{"compound": "Si0.5Ge0.5(100) with OH on the Si end and H on the Ge end of each dimer, placed on alternate sides of the row", "system": "MoF6 adsorbed, 1.22 nm² periodic slab model", "method": "transition-state theory on r2SCAN+rVV10", "remark": "not checked against measurements; an electron probably moves on adsorption; one random arrangement of the alloy", "k_B T² d ln k_des/dT for molecular desorption at 250 °C [eV]": 0.94, "log10(A_des / s⁻¹) for molecular desorption at 250 °C": 15.7, "decadic logarithm of the molecular desorption rate constant in s⁻¹ at 150 °C": 4.5, "decadic logarithm of the molecular desorption rate constant in s⁻¹ at 250 °C": 6.7, "decadic logarithm of the molecular desorption rate constant in s⁻¹ at 350 °C": 8.1, "decadic logarithm of the molecular desorption rate constant in s⁻¹ at 450 °C": 9.1}
{"compound": "bare cubic TaN(100), distorted", "system": "MoO2Cl2 adsorbed on a full inhibitor layer of bis(dimethylamino)dimethylsilane (bound by SiMe2(NMe2)2 → SiC4H12N* + C2H6N*; 1.3 per nm²), 1.54 nm² cell", "method": "rev-vdW-DF2//r2SCAN+rVV10", "remark": "not checked against measurements; includes a rearrangement of the surface; its electronic state is in doubt; the ideal slab's distortion is peculiar to this cell", "molecular adsorption energy, E(surface + molecule) − E(surface) − E(molecule) [eV]": -4.51}
{"compound": "W-terminated WC(0001), bare", "system": "HfCl4 adsorbed on a full inhibitor layer of aniline (bound by aniline → C6H6N* + ½ H2; 3.4 per nm²), 0.88 nm² periodic slab model", "method": "transition-state theory on optB88-vdW//r2SCAN+rVV10", "remark": "not checked against measurements; the layer has a lower form; with estimated vibrations", "k_B T² d ln k_des/dT for molecular desorption at 250 °C [eV]": 0.89, "decadic logarithm of the molecular desorption rate constant in s⁻¹ at 150 °C": 6.9, "decadic logarithm of the molecular desorption rate constant in s⁻¹ at 250 °C": 9.0, "decadic logarithm of the molecular desorption rate constant in s⁻¹ at 350 °C": 10.3}
{"compound": "bare Cu(111)", "system": "reaction [C8H17S]* + Ru(tmm)(CO)3 → [C8H17S]Ru(tmm)(CO)2* + CO (Ru(tmm)(CO)3 = tricarbonyl(trimethylenemethane)ruthenium) at a full inhibitor layer of 1-octanethiol (bound by OctSH → C8H17S* + ½ H2; 6.1 per nm²), less one molecule per cell,, 1.48 nm² cell, gas at 10 Pa", "method": "transition-state theory on optB88-vdW//r2SCAN+rVV10", "remark": "not checked against measurements; a structure isn't fully relaxed; from a constrained structure, not a true saddle; other bonds change too; the final products' energy is unknown; with estimated vibrations", "log10(net TOF / s⁻¹) at 150 °C, without competing reactions": -32.7, "log10(net TOF / s⁻¹) at 250 °C, without competing reactions": -26.7, "log10(net TOF / s⁻¹) at 350 °C, without competing reactions": -22.5}